Simulation summary

| Crystal | Case | Method | Remark | Result |
|---|---|---|---|---|
| the reaction Ru(CH3C(CH2)CHC(CH2)CH2)(dmpd)* → Ru(dmpd)* + CH3C(CH2)CHC(CH2)CH2* on Ru(10-15) | dmpd: 2,4-dimethylpentadienyl | rev-vdW-DF2 | this method puts whole depositions too far uphill | reaction energy with each species adsorbed separately -0.89 eV |
| reaction Cu(dmap)* → Cu(CH3N(CH2)CH2CH(CH3)O)* + H* on Al/Cu-terminated θ-CuAl2(101) | dmap: 1-dimethylamino-2-propoxide | optB88-vdW//rev-vdW-DF2 | this method puts whole depositions too far uphill; the surface itself rearranges | reaction energy with each species adsorbed separately 0.24 eV |
| reaction Al(iPr-amd)* → Al* + iPr-amd* on Al-terminated Ni2Al3(10-11) | iPr-amd: N,N'-diisopropylacetamidinate | RPBE//rev-vdW-DF2 | this method puts whole depositions too far uphill | reaction energy with each species adsorbed separately -1.14 eV |
| reaction Rh(MeCp)(chd)* + O* → Rh(cyclo[C(CH2)CHCHCHCH])(chd)* + OH* on Rh(100) | chd: 1,3-cyclohexadiene | rev-vdW-DF2 | this method puts whole depositions too far uphill; an adsorbed state has a lower form, perhaps behind a barrier; an adsorbate's ring lies on the surface, and has nearly left its metal | reaction energy with each species adsorbed separately -3.16 eV |
| β-Si3N4(0001) with 6.0 NH2 and 6.0 NH per nm² | etch step (*N)2(*NH)Si(SH) + HF(g) → (*N)2SiF(SH) + *NH2 (HF breaking the Si-N back bond (to *NH)), 1.50 nm² cell | HSE06-D3(BJ)//r2SCAN+rVV10 with a ωB97M-V cluster correction | not checked against measurements; the path runs on past a lower adduct | ΔE<sub>rxn</sub> from isolated reactants to product 1.42 eV |
| Ir(acac) + O → Ir(CH<sub>3</sub>C(O)CHC(CH<sub>2</sub>)O) + OH, all species adsorbed, on Ir(100) | acac: acetylacetonate | optB88-vdW//rev-vdW-DF2 | this method puts whole depositions too far uphill | reaction energy with each species adsorbed separately -0.52 eV |
| cyclo[CH(SiI)CHCHCHCH]* + * → cyclo[CH(Si)CHCHCHCH]* + I* on Mo/Si-terminated MoSi<sub>2</sub>(110) of the tetragonal polymorph | - | r2SCAN+rVV10//rev-vdW-DF2 | not checked against measurements | reaction energy with each species adsorbed separately 0.24 eV |
| reaction H2* + Cl* → HCl* + H* on Si-terminated C54-TiSi2(111) precovered with 10.3 Cl per nm² | 1.36 nm² cell | optB88-vdW//rev-vdW-DF2 | not checked against measurements; the surface itself rearranges; the layer rearranges into a lower form than its reference; an adsorbed state may be short-lived; the layer has a lower arrangement that the search missed; may include a further rebuilding of the surface | reaction energy with each species adsorbed separately 0.28 eV |